First-principles data

P substituting for C close to the interface between SiO₂ and 4H-SiC(112̄0), site 2.1 Å into 4H-SiC from slab interface 1 by TASK (remark: one site in one model; the same calculation in HSE06 missed its lab check) => E(+1/0) − EV in terms of the 4H-SiC valence band edge 1.01 eV, E(0/-1) − EV in terms of the 4H-SiC valence band edge 1.99 eV